Calculations on Ba4ZrO6 (space group R-3c) with HSE yield a computed least direct gap of 4.59 eV. Calculations on LiNaSe (space group Pnma, #62) with r²SCAN+rVV10 yield a lattice thermal conductivity in its best direction at 300 K by the Boltzmann equation in r2SCAN of 4.01 W/(m K) and a rise in the lattice thermal conductivity in r2SCAN with dispersion forces at 300 K with one isotope of each element of 4.6 %.